Simulation summary

We ran ωB97M-V/SMD//B3LYP-D4 with 12 explicit outer waters on [La(C2H4NO2)2(H2O)5]+ in aqueous media (capped square antiprismatic, singlet, ligand bound by 2 amine N and 2 carboxyl O; ligand, in any protonation state: glycinate) and found that its total IAO charge on the outer water molecules is 0.02 e.
When the [Cr(C3H2O4)2(H2O)2]⁻ anion in water (octahedral, quartet, ligand bound by 4 carboxyl O; ligand, in any protonation state: malonate) is calculated with ωB97M-V/SMD//B3LYP-D4 with 12 explicit outer waters, the total IAO charge on the outer water molecules is -0.10 e.